crystal  space group  method  result
monoclinic double perovskite Sr2HoNbO6  -  DFT-r2SCAN  single-crystal elastic constant C46 6.1 GPa
Ag2Pd(SO4)2  P-1  DFT-r2SCAN  single-crystal elastic constant C11 88.3 GPa; single-crystal elastic constant C12 40.9 GPa; single-crystal elastic constant C13 39.6 GPa; single-crystal elastic constant C22 68.3 GPa; single-crystal elastic constant C23 44.0 GPa; single-crystal elastic constant C33 62.0 GPa
K2Ag2ThTe4  C2/m  r2SCAN+rVV10  single-crystal elastic constant C44 10.1 GPa; single-crystal elastic constant C55 14.4 GPa; single-crystal elastic constant C66 15.8 GPa; single-crystal elastic constant C15 0.6 GPa; single-crystal elastic constant C25 -1.0 GPa; single-crystal elastic constant C35 -1.7 GPa
FePd8Au2  C2/m  DFT-r2SCAN  single-crystal elastic constant C11 260 GPa; single-crystal elastic constant C12 160 GPa; single-crystal elastic constant C13 116 GPa; single-crystal elastic constant C22 213 GPa; single-crystal elastic constant C23 161 GPa; single-crystal elastic constant C33 258 GPa
CaPS4  P-1  r2SCAN+rVV10  single-crystal elastic constant C11 20.4 GPa; single-crystal elastic constant C12 10.9 GPa; single-crystal elastic constant C13 13.7 GPa; single-crystal elastic constant C22 31.4 GPa; single-crystal elastic constant C23 14.8 GPa; single-crystal elastic constant C33 44.2 GPa
Ba2Mg3Zn  R-3m  DFT-r2SCAN  single-crystal elastic constant C11 39.1 GPa; single-crystal elastic constant C12 17.1 GPa; single-crystal elastic constant C13 17.8 GPa; single-crystal elastic constant C33 34.7 GPa; single-crystal elastic constant C44 12.5 GPa; single-crystal elastic constant C14 -0.5 GPa
CaSn2O5  Cmcm  DFT-r2SCAN  single-crystal elastic constant C44 88.1 GPa; single-crystal elastic constant C55 33.5 GPa; single-crystal elastic constant C66 29.2 GPa
La2Rh4GaSn3  P-4m2  DFT-r2SCAN  single-crystal elastic constant C11 154 GPa; single-crystal elastic constant C12 95.7 GPa; single-crystal elastic constant C13 107 GPa; single-crystal elastic constant C33 156 GPa; single-crystal elastic constant C44 30.6 GPa; single-crystal elastic constant C66 25.4 GPa
BaCaSi  P4/nmm  DFT-r2SCAN  single-crystal elastic constant C11 63.4 GPa; single-crystal elastic constant C12 5.8 GPa; single-crystal elastic constant C13 23.7 GPa; single-crystal elastic constant C33 57.8 GPa; single-crystal elastic constant C44 12.9 GPa; single-crystal elastic constant C66 24.2 GPa
Sr2Zr7O16  R-3  DFT-r2SCAN  single-crystal elastic constant C15 15.0 GPa
Zr4GaC2Sb  P-6m2  DFT-r2SCAN  single-crystal elastic constant C11 227 GPa; single-crystal elastic constant C12 96.8 GPa; single-crystal elastic constant C13 86.8 GPa; single-crystal elastic constant C33 239 GPa; single-crystal elastic constant C44 94.1 GPa
La2PtZnIn  P21/m  DFT-r2SCAN  single-crystal elastic constant C11 70.6 GPa; single-crystal elastic constant C12 45.9 GPa; single-crystal elastic constant C13 44.6 GPa; single-crystal elastic constant C22 101 GPa; single-crystal elastic constant C23 46.4 GPa; single-crystal elastic constant C33 90.4 GPa
Au3F8  P21/c  r2SCAN+rVV10  single-crystal elastic constant C11 37.6 GPa; single-crystal elastic constant C12 26.3 GPa; single-crystal elastic constant C13 25.4 GPa; single-crystal elastic constant C22 77.4 GPa; single-crystal elastic constant C23 28.7 GPa; single-crystal elastic constant C33 38.0 GPa
C7H7N3O2S  P-1  r2SCAN+rVV10  single-crystal elastic constant C45 -0.7 GPa; single-crystal elastic constant C46 1.7 GPa; single-crystal elastic constant C56 2.9 GPa
MnFeCo2Ir2Ga2  P-4m2  DFT-r2SCAN  single-crystal elastic constant C11 362 GPa; single-crystal elastic constant C12 95.4 GPa; single-crystal elastic constant C13 177 GPa; single-crystal elastic constant C33 274 GPa; single-crystal elastic constant C44 132 GPa; single-crystal elastic constant C66 48.1 GPa
SrCuGe3  I4mm  DFT-r2SCAN  single-crystal elastic constant C11 105 GPa; single-crystal elastic constant C12 65.3 GPa; single-crystal elastic constant C13 44.8 GPa; single-crystal elastic constant C33 126 GPa; single-crystal elastic constant C44 49.0 GPa; single-crystal elastic constant C66 32.0 GPa